Computed values

Task: estimate the DFT-PBEsol result for Cd5ZnS2Se4 [P3m1].
Answer: hole effective mass (harmonic mean over directions) 0.233 m_e